Computed values

Calculations on the splitting of the silicon model compound SiH(SiH3)2-SiH3 at the Si-Si bond by the F⁻ anion in water (no further explicit waters, etchant at 1 mol/L, associative path) with r2SCAN-D4/SMD//B3LYP-D4 (remark: this method missed its lab check; the change with temperature is unreliable; rough, as its top isn't a saddle; with so few waters the barrier may be far off) yield a log10 of the Eyring rate per bond in s⁻¹ (80 °C, 1 mol/L of etchant) of 2.3. Calculations on the initial complex of Hf(CH3)2I2 with Al(CH3)3 on the gas-phase ligand-exchange pathway to Hf(CH3)3I + Al(CH3)2I (singlet state) with ωB97M-V//ωB97X-D3(BJ) (remark: not checked against measurements) yield an enthalpy at 298 K relative to the separated reactants of -71.7 kJ/mol. With PBEsol on r2SCAN geometries, we obtain for the recoil ejection of SiHCl2 from the surface of Si0.5Ge0.5(100)-(2×1), with one H on each dimer atom, then modified (added HCl: 4.9 per nm²) (kick along the outward normal to the group SiHCl2 as a whole, which has 1 Si-Ge bond to the surface and whose Si lies 2.42 Å below the highest atom, 1.22 nm² cell at 0 K) (remark: not checked against measurements) a frozen-atom removal energy (to take neutral SiHCl2 far away with every atom frozen) of 2.57 eV. With PBEsol on r2SCAN+rVV10 geometries, we obtain for the short-circuited Ir/o-Hf0.5Zr0.5O2/Ir heterostructure (polar Pca2_1 phase, all layers (001)-oriented) (8 cation layers thick, ordered alloy, fcc Ir strained to match the film, abrupt interfaces, single domain, polarization relative to cubic fluorite) (remark: not checked against measurements; the electrode is strained by up to 7.4%; an electrode reconstructed) an out-of-plane electric field in the film (negative if it opposes the polarization) of 4.5 MV/cm. Calculations on an overlayer of CH2CHCH2 on Al-terminated Ni2Al3(10-11) (surface cell area 1.21 nm²) with rev-vdW-DF2 (remark: not checked against measurements; a forced packing, past saturation) yield a mean formation energy per adsorbate (8.3 per nm², against CH4(g) and H2(g)) of 3.32 eV. With RPBE//r2SCAN+rVV10, we obtain for the reaction O-H* + GaMe2Cl → O-GaMeCl* + CH4 (first ligand exchange) on hydroxylated β-Ga2O3(010) surface (5.8 terminal OH nm⁻², 5.8 bridging OH nm⁻²) (1.37 nm² surface cell) (remark: r2SCAN+rVV10 missed its lab check on barriers; a lower path may exist) an activation barrier (from the adsorbed state) of 1.47 eV, a transition-state energy (relative to the separated reactants) of 1.21 eV and a reverse barrier (from the adsorbed products) of 1.93 eV. With PBEsol on HSE06 geometries, we obtain for the C–Zn complex (C_Al–Zn_Al) in alpha-aluminum(III) oxide [R-3c, no. 167] (charge +2, spin 1, about C1 symmetry, nucleus: Al with 6 O at 1.79 to 2.00 Å, 3.32 Å from the atom with the most spin) (remark: the isotropic part lacks core polarization) an isotropic ²⁷Al hyperfine coupling a of -11.1 MHz and an axial ²⁷Al hyperfine coupling b (A∥ = a + 2b) of 0.41 MHz. With PBEsol on HSE06 geometries, we obtain for the Sc–vacancy complex (Sc_Mg–Vac_Mg) in magnesium monoxide (charge +1, spin 1, about C2v symmetry, nucleus: Mg with 6 O at 2.00 to 2.23 Å, 2.23 Å from the atom with the most spin, mean of 2 alike) (remark: HSE06, which gave the structure, may spread the hole too far; the isotropic part lacks core polarization) an isotropic ²⁵Mg hyperfine coupling a of 1.43 MHz and an axial ²⁵Mg hyperfine coupling b (A∥ = a + 2b) of -0.25 MHz. With harmonic transition-state theory on RPBE//rev-vdW-DF2, we obtain for CH3C(ads) → CH2C(ads) + H(ads) on CoSi2(110) with mixed Co/Si termination a log10 of the forward rate constant in s⁻¹ (200 °C) of 1.6, a log10 of the forward rate constant in s⁻¹ (300 °C) of 3.4, a log10 of the forward rate constant in s⁻¹ (400 °C) of 4.7 and a log10 of the backward rate constant in s⁻¹ (300 °C, per site at unit coverages) of 9.8. With r2SCAN meta-GGA, we obtain for a Ga atom (bonded to 4 O and 1 H; to 4 O without the defect; 1.85 Å from the defect) at an O vacancy with one H 2.7 Å away (charge -1; as H on metal; the missing O was bonded to 1 In, 1 Ga and 1 Zn; the metals nearest to the vacant site are In at 1.3 Å, Ga at 1.6 Å, Zn at 2.7 Å, In at 3.1 Å and Ga at 3.4 Å) in a-InGaZnO4 (cooling rate 270 K/ps) (remark: such values missed their lab check; a learned potential made the glass; metals trap two of the electrons, and in HSE06 such forms are almost never as stable as charge +1) a quadrupole coupling C_Q of ⁷¹Ga of 16.4 MHz and a field-gradient asymmetry η of 0.09. Calculations on the reaction O(g) → O(surface) on ZrN(100) slab, initially bare, with O surface coverage of 19.1 atoms per square nanometre (0.84 nm² surface cell) with RPBE//r2SCAN+rVV10 (remark: not checked against measurements; a rebuilt layer, which a real surface needn't reach; the slab may be too thin) yield a mean reaction energy (from zero up to this coverage) of -5.93 eV. Calculations on the reaction Ni(EtCp)* + H* → Ni* + EtCpH* on Ni/Si-terminated NiSi(010) (axes b < a < c) (EtCpH: 1-ethylcyclopentadiene) with rev-vdW-DF2 (remark: this method puts whole depositions too far uphill) yield a reaction energy (each species adsorbed separately) of -0.32 eV.